Simulation summary

| Formula | Symmetry | Case | Theory | Remark | Result | measured |
|---|---|---|---|---|---|---|
| Ti3V3C5N | P4/mmm, no. 123 | neutral vacancy on the vanadium sublattice (next to 6 C), vs. pure elements, 48 atoms/cell | r2SCAN+D3(BJ)-ATM | doubtful: it includes the strain energy of another functional's geometry | defect formation energy 6.0 eV | - |
| Ti4CuAg5 | Amm2, no. 38 | - | r2SCAN+D3(BJ)-ATM | - | density of states within about 0.4 eV of the Fermi level 0.645 states/eV per atom; spin polarisation near the Fermi level 9.52 %; largest spin moment on one atom 0.891 μB | - |
| MnFeCo2Ni4 | P4/mmm, no. 123 | silver on the cobalt site (next to 4 Mn and 8 Ni), 1 in every 8 substituted | r2SCAN | - | substitution energy 0.9 eV | - |
| Mo2WPt6CuNi2 | Cmmm | - | PBEsol | - | energy of formation -0.3 eV/atom | - |
| V2ZnHg3Ga2 | Fmmm | - | PBEsol | - | density of states within about 0.4 eV of the Fermi level 0.725 states/eV per atom; shear modulus (Hill average) 50.72 GPa; Young's modulus (Hill average) 133.7 GPa; highest zone-centre vibration of the computed cell 226.6 cm⁻¹; energy of mixing from VZn2Ga and VHg2Ga in the P4/mmm structure 29.08 meV/atom; Poisson's ratio (Hill average) 0.318 | - |
| IrCuAl2 | Cmme, no. 67 | neutral aluminum-on-copper antisite, 32-atom supercell | r2SCAN | - | density of states within about 0.4 eV of the Fermi level 0.226 states/eV per atom | - |
| K2CdSbH | P21/m, no. 11 | (010) facet, thickness t = 9.6 Å | AM05 | - | ionization energy 3.0 eV | - |
| Nb2Sn | I4/mmm, no. 139 | (001) facet, thickness t = 4.5 Å | PBEsol | - | surface energy 2.8 J/m2 | - |
| CdS | P42/mnm | (110) surface, 17.5 Å film | HSE06 | - | calculated band gap 0.2 eV | bulk CdS (phase not stated): band gap = 2.3 eV (Pt-loaded photocatalyst) |
| Sr4HgPb2 | R-3m, no. 166 | - | r2SCAN | - | energy of formation -0.7 eV/atom | - |
| RbHSeO4 (rubidium hydrogen selenate) | P1, no. 1 | neutral vacancy on the oxygen sublattice (site 3 of 12), 42-atom supercell | HSE06 | - | largest shift of a host atom 1.215 Å | - |
| SrSc2FeO6 | R-3, no. 148 | neutral vacancy on the scandium sublattice, 30-atom supercell | PBEsol | - | density of states within about 0.4 eV of the Fermi level 0.169 states/eV per atom; spin polarisation near the Fermi level -25.03 %; net spin moment of the cell 8.999 μB; largest spin moment on one atom 2.164 μB | - |
| NaCaCrH6 | F-43m, no. 216 | neutral vacancy on the calcium sublattice, 36-atom supercell | PBEsol+DMFT | - | largest lasting moment of a d shell in the paramagnet 2.748 μB; largest instantaneous moment of a d shell 3.035 μB | - |
| LaRhGeO | P4/nmm, no. 129 | - | MACE-MPA-0 (machine-learned potential) | - | volume 18 Å³/atom | - |
| ScInN2 | P3m1, no. 156 | - | r2SCAN | - | lattice constant a 3.566 Å; lattice constant c 10.79 Å | - |
| BaCaSb | P4/nmm, no. 129 | (001) facet, thickness t = 17.6 Å | vdW-DF2 | - | density of states within about 0.2 eV of the Fermi level 1.710 states/eV per atom | - |